Simulation summary

compound, symmetry, theory, remark, result
CaMnGeO4, Pnma, r2SCAN+U, -, maximum local moment m_max 4.28 μB; μ_0M 0.00 T; energy gain of the FM state over the most stable alternative spin configuration -4 meV per magnetic atom
ZnIrSc6O, "F-43m, No. 216", DFT (r2SCAN), -, maximum local moment m_max 0.07 μB; μ_0M 0.07 T; magnitude of the spin polarization at the Fermi level 13 %
ScTbGe, "I4/mmm, No. 139", DFT (r2SCAN), 4f moments left out, maximum local moment m_max 0.26 μB; μ_0M 0.15 T; magnitude of the spin polarization at the Fermi level 48 %; energy gain of the FM state over the most stable alternative spin configuration 13 meV per magnetic atom
AlPtBa2, "R3m, No. 160", DFT (r2SCAN), the magnetic order is undecided, maximum local moment m_max 0.05 μB; μ_0M 0.05 T; magnitude of the spin polarization at the Fermi level 12 %